LaLi2KP2 (space group P-3m1) / LDA / energy of formation: -0.93 eV/atom